According to r2SCAN+U+rVV10 shifted to the HSE06 gap, MnPuCl6 [C2/m] has an index of refraction along b at a wavelength of 589 nm of 1.92, a refractive index at 589 nm for light polarized at 54° to a of 2.06 and a 589 nm refractive index for polarization 36° off the c-axis of 2.74.
According to r2SCAN, Ag4Ga intermetallic [I4/m] (remark: metallic, and in good metals electrons carry most of the heat) has a K/μ of 5.26, a longitudinal sound velocity of 3.55 km s⁻¹, a shear wave velocity of 1.38 km s⁻¹, an average sound velocity of 1.57 km s⁻¹, a Debye temperature θ_D of 182 K and a minimal lattice thermal conductivity (k_min) of 0.53 W m-1 K-1.
According to r2SCAN, SrRhOsO6 (strontium rhodium osmium oxide) [P312] has a formation energy per atom of -1.58 eV atom⁻¹.
At the r2SCAN+rVV10 level, CaZrBi2 intermetallic [R-3m] shows a volume-normalized absorption cross section of a small nanosphere in water (400–700 nm) of 13 μm²/μm³ and a volume-normalized absorption cross section of a small nanosphere in water (700–1350 nm) of 6.8 μm²/μm³.
At the r2SCAN level, Cu2Ca3Si4O14 [C2/c] shows a distance between the nearest silicon and oxygen atoms of 1.59 angstrom, a distance between the nearest copper and oxygen atoms of 1.80 angstrom and a distance between the nearest calcium and oxygen atoms of 2.32 angstrom.
At the r2SCAN level, Ni3Au2Ga8 intermetallic [Cmmm] shows a cell volume per atom of 15.6 A^3/atom.
At the r2SCAN level, terbium formate (Tb(HCO2)3) [R3m] shows a stiffness coefficient c11 of 154 GPa, a stiffness coefficient c12 of 81.4 GPa, a stiffness coefficient c13 of 57.0 GPa, a stiffness coefficient c33 of 144 GPa, a stiffness coefficient c44 of 37.8 GPa and a stiffness coefficient c14 of -8.5 GPa.
At the r2SCAN level, La2PdGa3 [P63/mmc] shows a formation energy per atom of -0.75 eV atom⁻¹.
According to r2SCAN+rVV10 shifted to the HSE06 gap, NaScBr3 (sodium scandium bromide) [P-1] has a theoretical optical absorption onset relative to E_g of 0.03 eV and a direct-transition absorption onset at α = 10 × 10⁴ cm⁻¹ of 1.20 eV.
According to r2SCAN+rVV10, RbTl3Br8 (rubidium thallium bromide) [C2/m] has a bromine 4p band centre (filled states only, valence band top at zero) of -1.32 eV.
According to r2SCAN, ScTa2Ru intermetallic [Immm] has a principal component of the electric field gradient at the scandium site of 3.16 ×10²¹ V/m², an electric field gradient asymmetry η at the scandium nucleus of 0.42, a Sc quadrupolar coupling constant C_Q (absolute value) of 16.8 MHz, a highest pure quadrupole resonance frequency of scandium of 3.54 MHz, a principal component of the electric field gradient at the tantalum site of -13.1 ×10²¹ V/m² and an electric field gradient asymmetry η at the tantalum nucleus of 0.05.
At the r2SCAN+rVV10 level, SrHgPaCl6 [P-31c] shows a total magnetic moment per atom of 0.11 μB/atom.